Computed values

| formula | method | remark | result |
|---|---|---|---|
| amorphous Si30.4Sr8.1La4.3O21.2N36.1 | r2SCAN+rVV10 | a learned potential made the glass | density 3.70 g/cm³ |
| glassy Al₀.₇Zr₀.₁₂Ba₀.₁₁Si₀.₀₇O₁.₅₄ | r2SCAN+rVV10 | a learned potential made the glass | density 3.67 g/cm³ |
| glassy Te₀.₇₄Ge₀.₂Se₀.₀₆ | r2SCAN+rVV10 | a learned potential made the glass | density 5.32 g/cm³ |
| melt-quenched amorphous Co₀.₆₅B₀.₂₆W₀.₀₉ | r2SCAN meta-GGA | a learned potential made the glass | density 9.736 g/cm³; mean coordination 11.995; mean bond length 2.406 Å; formation energy 0.039 eV/atom |
| amorphous Al48Zr31La21 oxynitride with 13% N | r2SCAN+rVV10 | a learned potential made the glass | density 4.79 g/cm³ |
| glassy Se₀.₆₄Ge₀.₃In₀.₀₆ | r2SCAN+rVV10 | a learned potential made the glass | density 4.386 g/cm³; Young's modulus 17.931 GPa; mean coordination 2.770; mean bond length 2.432 Å; formation energy -0.247 eV/atom |
| amorphous Zr76Al24 oxide | r2SCAN+rVV10 | a learned potential made the glass | density 5.04 g/cm³ |
| glassy InSnOx (In:Sn = 80:20) | r2SCAN+rVV10 | a learned potential made the glass | density 6.799 g/cm³; Young's modulus 105.693 GPa; mean coordination of the cations 5.680; mean bond length 2.139 Å; formation energy -1.768 eV/atom |
| glassy aluminum magnesium oxynitride (Al₀.₇Mg₀.₃O₁.₁₇₆N₀.₁₁₆) | r2SCAN+rVV10 | a learned potential made the glass | density 3.006 g/cm³; Young's modulus 142.860 GPa; mean coordination of the cations 4.419; mean bond length 1.874 Å; formation energy -2.958 eV/atom |
| glassy Si₀.₅₁Al₀.₃₈P₀.₁₁O₁.₈₆ | r2SCAN+rVV10 | a learned potential made the glass | density 2.530 g/cm³; Young's modulus 86.609 GPa; mean coordination of the cations 4.123; mean bond length 1.674 Å; formation energy -2.957 eV/atom |
| glassy Si₀.₆₈Al₀.₂₂Sc₀.₁O₁.₈₄ | a learned potential | - | density 2.406 g/cm³; number density 69.782 atoms/nm³; mean coordination of the cations 4.199 |
| glassy InSnZnOx (In:Sn:Zn = 54:30:16) | r2SCAN+rVV10 | a learned potential made the glass | density 6.61 g/cm³ |
| amorphous As36Se64 | r2SCAN+rVV10 | a learned potential made the glass | density 4.37 g/cm³ |
| amorphous Co63B27W10 | r2SCAN meta-GGA | a learned potential made the glass | density 9.89 g/cm³ |
| glassy Ta₀.₅Bi₀.₃Al₀.₁₂Nb₀.₀₈O₂.₀₈ | r2SCAN+rVV10 | a learned potential made the glass | density 7.31 g/cm³ |
| glassy aluminum silicon yttrium oxynitride (Al₀.₄₅Si₀.₃Y₀.₂₅O₁.₃₇N₀.₁₈₇) | r2SCAN+rVV10 | a learned potential made the glass | density 3.58 g/cm³ |
| melt-quenched amorphous Zr₀.₆₃Al₀.₂₂Cu₀.₁₅ | r2SCAN meta-GGA | a learned potential made the glass | density 6.08 g/cm³ |
| glassy Si₀.₆₇Ta₀.₁₇Y₀.₁Al₀.₀₆O₂.₀₁ | a learned potential | - | density 3.397 g/cm³; number density 66.643 atoms/nm³; mean coordination of the cations 4.439 |
| amorphous Si54P29Ba17 oxide | r2SCAN+rVV10 | a learned potential made the glass | density 2.97 g/cm³ |
| glassy aluminum silicon boron oxynitride (Al₀.₇Si₀.₁₉B₀.₁₁O₀.₈₆₅N₀.₄₈₇) | r2SCAN+rVV10 | a learned potential made the glass | density 2.917 g/cm³; Young's modulus 164.900 GPa; mean coordination of the cations 4.117; mean bond length 1.778 Å; formation energy -2.375 eV/atom |
| melt-quenched amorphous W₀.₆₄Y₀.₃₆ | r2SCAN meta-GGA | a learned potential made the glass; the alloy has partly unmixed | density 11.4 g/cm³ |
| glassy SnZnInOx (Sn:Zn:In = 38:32:30) | r2SCAN+rVV10 | a learned potential made the glass | density 6.484 g/cm³; Young's modulus 113.166 GPa; mean coordination of the cations 5.370; mean bond length 2.079 Å; formation energy -1.722 eV/atom |
| glassy Hf₀.₈₃Pb₀.₁₂Si₀.₀₅O₁.₈₈ | r2SCAN+rVV10 | a learned potential made the glass | density 8.89 g/cm³ |
| glassy silicon lanthanum scandium oxynitride (Si₀.₄₉La₀.₂₉Sc₀.₂₂O₁.₄₄₉N₀.₁₉₈) | a learned potential | - | density 4.108 g/cm³; number density 72.865 atoms/nm³; mean coordination of the cations 5.364 |